Simulation summary

With GGA-PBEsol, we obtain for a neutral Cr vacancy in WCrSi4 [C2/m] (36-atom cell) a mean outward shift of the defect site's first shell of neighbours of -0.020 Å and a largest shift of a host atom of 0.056 Å. Calculations on a neutral missing As atom (next to 1 Ga and 3 In) in GaInAs2 [R3m] (32-atom host supercell) with GGA-PBE yield a mean outward shift of the defect site's first shell of neighbours of -0.163 Å and a largest shift of a host atom of 0.298 Å. Calculations on a neutral Fe antisite on the Hf site (13-fold site) in Ga2FeHf6 [P-62m] (27-atom host supercell) with GGA-PBEsol yield a mean outward shift of the defect site's first shell of neighbours of -0.041 Å and a largest shift of a host atom of 0.111 Å. Calculations on a neutral missing Si atom (site 2 of 4) in HfGeSi4N8 [Pm] (42-atom host supercell) with GGA-PBEsol yield a mean outward shift of the defect site's first shell of neighbours of 0.104 Å and a largest shift of a host atom of 0.233 Å. Calculations on a neutral missing Ge atom (site 5 of 8) in SnSi7Ge8 [Pm] (32-atom host supercell) with GGA-PBEsol yield a mean outward shift of the defect site's first shell of neighbours of -0.607 Å and a largest shift of a host atom of 2.074 Å. With GGA-PBE, we obtain for a neutral missing Ca atom in Zn2CaSb2 [P-3m1] (30-atom host supercell) a mean outward shift of the defect site's first shell of neighbours of -0.095 Å and a largest shift of a host atom of 0.103 Å. With rVV10, we obtain for a neutral missing Nb atom in WNbSe4 [P-6m2] (24-atom host supercell) a mean outward shift of the defect site's first shell of neighbours of 0.022 Å and a largest shift of a host atom of 0.079 Å. Calculations on a neutral missing S atom in AuKS [Cmcm] (24-atom host supercell) with r²SCAN yield a mean outward shift of the defect site's first shell of neighbours of -0.233 Å and a largest shift of a host atom of 0.383 Å. Calculations on a neutral Zr antisite on the Ti site in TiZr2HfN4 [R3m] (32-atom host supercell) with r²SCAN yield a mean outward shift of the defect site's first shell of neighbours of 0.050 Å and a largest shift of a host atom of 0.056 Å. With GGA-PBE, we obtain for a neutral missing Y atom in Y2O3 [R-3c] (30-atom host supercell) a mean outward shift of the defect site's first shell of neighbours of 0.309 Å and a largest shift of a host atom of 0.335 Å. Calculations on a neutral Al vacancy (site 4 of 4) in NiCu2Al3 [P2/m] (24-atom cell) with GGA-PBE yield a mean outward shift of the defect site's first shell of neighbours of -0.044 Å and a largest shift of a host atom of 0.166 Å. Calculations on a neutral missing O atom in layered CoLiO2 [R-3m] (28-atom host supercell) with GGA-PBEsol yield a mean outward shift of the defect site's first shell of neighbours of 0.017 Å and a largest shift of a host atom of 0.096 Å. With PBE+D3(BJ), we obtain for a neutral missing Se atom (next to 1 Mo and 2 W) in MoW2S4Se2 [Cm] (27-atom host supercell) a mean outward shift of the defect site's first shell of neighbours of -0.030 Å and a largest shift of a host atom of 0.101 Å. With r²SCAN, we obtain for a neutral Lu vacancy in RbLuO2 [R-3m] (28-atom cell) a mean outward shift of the defect site's first shell of neighbours of 0.336 Å and a largest shift of a host atom of 0.342 Å. With GGA-PBEsol, we obtain for a neutral missing Cu atom in CuAl2 [P-3m1] (27-atom host supercell) a mean outward shift of the defect site's first shell of neighbours of -0.007 Å and a largest shift of a host atom of 0.087 Å. Calculations on a neutral Ge-on-W antisite (next to 1 Ge and 9 Si) in W3MoGeSi7 [Pmm2] (24-atom cell) with r²SCAN yield a mean outward shift of the defect site's first shell of neighbours of 0.063 Å and a largest shift of a host atom of 0.082 Å. Calculations on a neutral Nb antisite on the Ta site in NbTa2HfC4 [C2/m] (32-atom host supercell) with r²SCAN yield a mean outward shift of the defect site's first shell of neighbours of 0.019 Å and a largest shift of a host atom of 0.021 Å. With GGA-PBEsol, we obtain for a neutral missing O atom (site 6 of 8) in Ti3HfO8 [Pm] (24-atom host supercell) a mean outward shift of the defect site's first shell of neighbours of -0.133 Å and a largest shift of a host atom of 0.398 Å. Calculations on a neutral missing Hf atom (6-fold site) in Hf3Ge2 [P4/mbm] (30-atom host supercell) with GGA-PBE yield a mean outward shift of the defect site's first shell of neighbours of -0.073 Å and a largest shift of a host atom of 0.157 Å. Calculations on a neutral missing Mo atom in Mo2TaTiSi8 [C222] (24-atom host supercell) with r²SCAN yield a mean outward shift of the defect site's first shell of neighbours of -0.039 Å and a largest shift of a host atom of 0.186 Å. With GGA-PBE, we obtain for a neutral missing O atom (site 2 of 4) in GeHf3O8 [C2] (24-atom host supercell) a mean outward shift of the defect site's first shell of neighbours of -0.173 Å and a largest shift of a host atom of 0.196 Å. With r²SCAN, we obtain for a neutral In vacancy (site 4 of 5) in In5P3Sb2 [Cm] (30-atom cell) a mean outward shift of the defect site's first shell of neighbours of -0.429 Å and a largest shift of a host atom of 1.174 Å. Calculations on a neutral missing Al atom (site 2 of 2) in Al2ScGaO6 [R3] (40-atom host supercell) with GGA-PBE yield a mean outward shift of the defect site's first shell of neighbours of 0.215 Å and a largest shift of a host atom of 0.254 Å. With GGA-PBEsol, we obtain for a neutral Ti vacancy (next to 10 Al and 2 Ti) in Ti3Al5 [Pmmm] (32-atom cell) a mean outward shift of the defect site's first shell of neighbours of -0.027 Å and a largest shift of a host atom of 0.106 Å. With GGA-PBE, we obtain for a neutral Pd antisite on the Si site in PdRuGdSi2 [I-4m2] (25-atom host supercell) a mean outward shift of the defect site's first shell of neighbours of 0.087 Å and a largest shift of a host atom of 0.158 Å. With r²SCAN, we obtain for a neutral Ge antisite on the Si site (site 1 of 5) in Si5C3Ge2 [Cm] (30-atom host supercell) a mean outward shift of the defect site's first shell of neighbours of 0.082 Å and a largest shift of a host atom of 0.083 Å. With GGA-PBEsol, we obtain for a neutral P antisite on the Ga site in Ga2InP3 [I-4m2] (30-atom host supercell) a mean outward shift of the defect site's first shell of neighbours of 0.033 Å and a largest shift of a host atom of 0.120 Å. Calculations on a neutral Pd antisite on the Co site (site 2 of 5) in PdCo5 [Cm] (36-atom host supercell) with GGA-PBEsol yield a mean outward shift of the defect site's first shell of neighbours of 0.047 Å and a largest shift of a host atom of 0.079 Å. Calculations on a neutral missing Ce atom in C15 Al2Ce (24-atom host supercell) with GGA-PBEsol yield a mean outward shift of the defect site's first shell of neighbours of -0.008 Å and a largest shift of a host atom of 0.131 Å. With GGA-PBEsol, we obtain for a neutral Ga-on-As antisite (next to 4 Ga) in Ga2AlPAs2 [P3m1] (24-atom cell) a mean outward shift of the defect site's first shell of neighbours of 0.013 Å and a largest shift of a host atom of 0.057 Å. With GGA-PBE, we obtain for a neutral Ge-on-Si antisite (site 2 of 2) in Sn3Si4Ge7 [I-4m2] (28-atom cell) a mean outward shift of the defect site's first shell of neighbours of 0.048 Å and a largest shift of a host atom of 0.052 Å. With GGA-PBEsol, we obtain for a neutral Fe antisite on the Pt site in PtCo2Fe [Pmmm] (32-atom host supercell) a mean outward shift of the defect site's first shell of neighbours of -0.038 Å and a largest shift of a host atom of 0.048 Å.